DFT results

The neutral copper vacancy (V_Cu) in RhAuCu4 in F-43m (24-atom supercell, referenced to the pure elements) was studied in GGA-PBEsol, where its E_f equals 0.6 eV.